Simulation summary

- (0001) trigonal Ag3O surface (#162), terminated by half a layer of O, with 3 Ag beneath: r²SCAN surface energy 0.95 J m-2
- cubic La3Cu3Bi4 (#220), Cu-on-La antisite (Cu_La), defect formation energy minimized over growth conditions: r²SCAN+rVV10 with HSE06 band edges (remark: further charges may be stable) E_f(q = 0, E_F = E_VBM) 2.70 eV, E_f(q = -1, E_F = E_VBM) 2.71 eV, E_f(q = -2, E_F = E_VBM) 2.77 eV, E_f(q = -3, E_F = E_VBM) 3.93 eV
- Fe2B2O5 (P-1), (10-1) surface, ending in O over Fe, B and 2 O: r²SCAN+U surface energy 0.58 J m-2
- rhombohedral AuZnBi (#166): r²SCAN+rVV10 exfoliation energy per unit area 56.2 meV Å⁻², energy per atom required to isolate a layer from the bulk 147 meV atom⁻¹, monolayer density of states at the Fermi level 0.46 per eV per atom, single-layer work function Φ 4.34 eV, monolayer thickness between outermost atomic centers 6.39 Å
- Al2Se3 (Cc), N on Se's site, site 4a at 0.36 0.41 0.12: r²SCAN with HSE06 band edges (remark: further charges may be stable) unpaired-spin count for q = 0 1, unpaired-spin count for q = -1 0.00
- monoclinic La2GaN3 (#15), N-site vacancy (V_N), Wyckoff position 4e at (0, 0.6, 0.25): HSE (remark: further charges may be stable) trap level E_t − E_v (3+/+) 0.93 eV, trap depth E_c − E_t (3+/+) 1.69 eV, trap level E_t − E_v (+/0) 2.34 eV, trap depth E_c − E_t (+/0) 0.28 eV
- Cd(HF)(AsF6)2 (P21/c), H vacancy: r²SCAN with HSE06 band edges trap level E_t − E_v (+/0) 0.05 eV, trap depth E_c − E_t (+/0) 6.94 eV, trap level E_t − E_v (0/−) 3.40 eV, trap depth E_c − E_t (0/−) 3.59 eV
- (01-15) rhombohedral AgCoS2 surface (#166), terminated by half a layer of Ag, with S beneath: r²SCAN perpendicular relaxation of the outermost silver atoms away from the slab's central plane -0.89 Å
- wolframite-type gallium orthotantalate, F-for-O substitution (F_O), at (0.23, 0.11, 0.92), Wyckoff 4g, synthesis conditions most conducive to this defect: r²SCAN with HSE06 band edges defect formation energy at mid-gap -0.58 eV
- Mg3(BO3)F3 (P63/m), F on O's site: r²SCAN with HSE06 band edges zero-phonon line for hole capture in charge state -1 5.01 eV, relaxation energy for hole capture in charge state -1 2.20 eV, mean phonon energy ħω for hole capture at q = -1 100 meV, Huang–Rhys factor (lower bound) for hole capture in the -1 charge state 22.0, classical nonradiative hole-trapping barrier (defect charge -1 before capture) 0.89 eV, luminescence band maximum for radiative capture of a hole by the defect with charge -1 2.81 eV
- (010) monoclinic Au2P3 surface (#12), terminated by half a layer of P, with Au beneath: r²SCAN surface energy 0.89 J m-2
- (10-10) hexagonal NdPt5 surface (#191), Pt-terminated, with 2 Pt beneath and, on the other side, NdPt-terminated, with Pt beneath: r²SCAN surface energy averaged over both terminations 1.73 J m-2, tensile surface stress averaged over both faces and all in-plane directions 0.4 N/m
- tetragonal AgCuZnSiTe4 (#82), Te-site vacancy (V_Te), defect formation energy minimized over growth conditions: r²SCAN+rVV10 with HSE06 band edges E_f(q = +1, E_F = E_VBM) 2.77 eV, E_f(q = 0, E_F = E_VBM) 2.22 eV, E_f(q = -1, E_F = E_VBM) 3.11 eV, E_f(q = -2, E_F = E_VBM) 3.66 eV
- rhombohedral SrZr4(AsO4)6 (#148), self-trapped electron: r²SCAN polaron binding energy 1.47 eV, E_c − E_t 4.05 eV, lattice deformation energy 2.58 eV, hopping barrier 1.11 eV
- Ti3O3N2 (Cmcm), O vacancy, site 8f at 0 0.04 0.12: r²SCAN with HSE06 band edges (remark: further charges may be stable) trap level E_t − E_v (2+/+) 2.69 eV, trap depth E_c − E_t (2+/+) 0.04 eV, trap level E_t − E_v (+/0) 2.72 eV, trap depth E_c − E_t (+/0) 0.01 eV
- (001) orthorhombic Sr8Cu3In4N5 surface (#71), In-terminated, with 2 In (out of CuIn2N) and In beneath and, on the other side, terminated by CuN (out of CuIn2N), with 2 Sr beneath: r²SCAN surface energy averaged over both terminations 0.99 J m-2, tensile surface stress averaged over both faces and all in-plane directions 0.2 N/m
- Y3AlO6 (R-3), (21-34) surface, ending in Y2O3 over YO3: r²SCAN E − E_VBM of occupied surface states 0.76 eV, energy of the lowest unoccupied surface state below the CBM 1.45 eV, azimuthally averaged tensile surface stress 0.2 N/m
- monoclinic C32H20Co2N2O8 (#12): r²SCAN+rVV10 exfoliation energy per unit area 12.9 meV Å⁻², energy per atom required to isolate a layer from the bulk 13 meV atom⁻¹, single-layer ionisation potential 4.32 eV, single-layer electron affinity 2.73 eV
- Ge3F8 (P21/c): r²SCAN+rVV10 d_NN(Ge–F) 1.77 Å
- YAG (Y3Al5O12) (Ia-3d), Cu on Y's site: DD-RSH-CAM trap level E_t − E_v (−/2−) 5.98 eV, trap depth E_c − E_t (−/2−) 2.17 eV
- orthorhombic barium aluminum pentafluoride (BaAlF5) (#19), (110) surface plane, terminated by half a layer of F, with F beneath, from the bulk band edges: r²SCAN electron affinity χ 0.62 eV
- La2O2Te (I4/mmm), (001) surface, ending in half a plane of Te over La, from the bulk band edges: HSE ionization potential 6.37 eV
- zinc-blende aluminium arsenide, vacancy–H complex (V_As–H_i): HSE metastable trap level E_t − E_v (2+/+) 1.09 eV, metastable trap depth E_c − E_t (2+/+) 1.00 eV, metastable trap level E_t − E_v (+/0) 0.67 eV, metastable trap depth E_c − E_t (+/0) 1.42 eV
- SrZr0.5Ru0.5O3 (Pnma), random alloy: r²SCAN average Zr–O nearest-neighbor distance 2.08 Å, average Ru–O nearest-neighbor distance 2.00 Å